DFT results

r²SCAN+SOC predicts that PtRhNiAl3 (P4mm) has a cell volume per atom of 13.1 Å³/atom.

mBEEF gives Mn2RuAuSb2 (P-4m2) a cell volume per atom of 19.8 Å³/atom.

EAM (force field) gives FeCoPd6 (P4/mmm) a cell volume per atom of 14.0 Å³/atom.

DFT (PBEsol) gives K2CaPbCl6 (Fm-3m) a cell volume per atom of 32.6 Å³/atom.

DFT (PBEsol) predicts that TiWNiAl5 (P2) (under uniaxial strain of +1.5% in the [010] direction) has a cell volume per atom of 14.6 Å³/atom.

DFT (PBEsol) predicts that Cu2HgGeSe2Te2 (Amm2) has a cell volume per atom of 25.4 Å³/atom.

r2SCAN meta-GGA gives PtPd2Te3Se3 (P3m1) a cell volume per atom of 22.8 Å³/atom.

rev-vdW-DF2 gives InGaAl4Se6 (Cm) a cell volume per atom of 26.0 Å³/atom.

r2SCAN meta-GGA gives HfSc2PdCu2Zn3 (Amm2) (biaxial ε∥ = -1.5%, (001) plane) a cell volume per atom of 16.1 Å³/atom.

DFT (PBEsol) predicts that Pb3Te2Br2 (C2/m) has a cell volume per atom of 36.4 Å³/atom.

PET-MAD-S 1.6 (machine-learned potential) gives TaRu7 (Fm-3m) a cell volume per atom of 14.0 Å³/atom.

HSE06 hybrid DFT predicts that SrAgTeI (P4/nmm) has a cell volume per atom of 32.5 Å³/atom.